Simulation summary

ZrPd2O6 in #162 | PBEsol | elastic Debye temperature: 544.7 K
Sc6SeS5 in #12 | PBEsol | elastic Debye temperature: 473.1 K
Ti4Ni2P3 in #38 | PBEsol | elastic Debye temperature: 619.4 K
LiLuTe2 in #166 | PBEsol | elastic Debye temperature: 207.2 K
Ni2Co3RuSi4 in P2/m | MACE-MPA-0 (machine-learned potential) | elastic Debye temperature: 483.9 K
SrMg5P4 in #164 | PBEsol | elastic Debye temperature: 432.7 K
La2RhSn4 in Amm2 | r²SCAN | elastic Debye temperature: 235.1 K
RhAl3S6 in #148 | PBEsol | elastic Debye temperature: 478.4 K
In6PSb5 in #5 | PBEsol | elastic Debye temperature: 204.4 K
SnGeSi4 in #119 | PBEsol | elastic Debye temperature: 428.1 K
Y6AsSe5 in C2/m | PBEsol | elastic Debye temperature: 301.4 K
MgHgZn2S4 in #160 | PBEsol | elastic Debye temperature: 264.8 K
TaCu2 in P6/mmm | PBEsol | elastic Debye temperature: 372.7 K
ScAlN2 in #115 | HSE06 | elastic Debye temperature: 641.6 K
Pt3Sn4 in #12 | PBEsol | elastic Debye temperature: 216.8 K
LaScO3 (lanthanum scandate) in #11 | PBEsol | elastic Debye temperature: 411.2 K
Bi3GaO6 in #14 | r²SCAN | elastic Debye temperature: 327.8 K
In2GaAl2Sb5 in #119 | PBEsol | elastic Debye temperature: 234.8 K
LaInZnTe3 in P21/m | r²SCAN | elastic Debye temperature: 154.9 K
NiRu3Co4Si3Ge in Pm | PET-OMat-S (machine-learned potential) | elastic Debye temperature: 439.6 K
BaLaAs in #69 | PBEsol (remark: doubtful: it relaxed to a cell whose proportions differ from the given one's by over 8%) | elastic Debye temperature: 175.8 K
Pd2Au2Zn in #69 | r²SCAN | elastic Debye temperature: 225.8 K
double perovskite MgLa2ZrO6 | PBEsol | elastic Debye temperature: 486.1 K
Y2SeSTe in #44 | LDA | elastic Debye temperature: 248.5 K
CuBiO2 in #12 | PBEsol | elastic Debye temperature: 198.2 K
NaLa2TlSe2S2 in #10 | WC | elastic Debye temperature: 223.6 K
SnPbSi4Ge6 in #5 | GFN1-xTB (tight binding) | elastic Debye temperature: 292.3 K
Rh3Cu5 in #65 | SevenNet-l3i5 (machine-learned potential) | elastic Debye temperature: 290.8 K
Mg3CdTi4N8 in #1 | PET-OMat-S+D3(BJ) (machine-learned potential) | elastic Debye temperature: 506.3 K
Sr2SbBr in I41/amd | LDA | elastic Debye temperature: 210.2 K
GaAl4AsSb4 in Imm2 | PET-OMat-S (machine-learned potential) | elastic Debye temperature: 284.7 K
Ba3CaS4 in #65 | PET-OMat-S (machine-learned potential) | elastic Debye temperature: 272.1 K